1T-lithium vanadium disulfide, (10-11)-oriented surface, Li termination above S by r²SCAN => work function φ 3.5 eV